Calculated properties

- the reaction Cu(P(CH3)3)(Cp)* → Cu(cyclo[CCHCHCHCH])(P(CH3)3)* + H* on Al-terminated θ-CuAl2(001) precovered with 16.4 H per nm², 1.83 nm² cell: harmonic transition-state theory on r2SCAN+rVV10//rev-vdW-DF2 (remark: the same calculation in rev-vdW-DF2 missed its lab check on clean surfaces' barriers; the surface itself rearranges; the layer rearranges into a higher form than its reference, and a lower one may exist; may include a further rebuilding of the surface; may be too fast, as any rise to the separated fragments isn't counted) log10 kf(200 °C) in s⁻¹ 0.5, log10 kf(300 °C) in s⁻¹ 2.9, log10 kf(400 °C) in s⁻¹ 4.6, log10 of the probability of reaction per impinging gas molecule at 300 °C, provided the layer does not block it -7.1
- Ru(cyclo-C(CHCH3)CHCHCHCHCH)(CH2CHCHCH2)* → Ru(CH2CHCHCH2)* + cyclo-C(CHCH3)CHCHCHCHCH* on Ru(0001): harmonic transition-state theory on optB88-vdW//rev-vdW-DF2 (remark: the same calculation in rev-vdW-DF2 missed its lab check on barriers; an adsorbate's ring lies on the surface, and has nearly left its metal; the saddle has no imaginary mode on a rigid slab; the barrier may be too low, as DFT didn't follow the whole path) log10 kf(200 °C) in s⁻¹ 8.5, log10 kf(300 °C) in s⁻¹ 9.3, log10 kf(400 °C) in s⁻¹ 9.9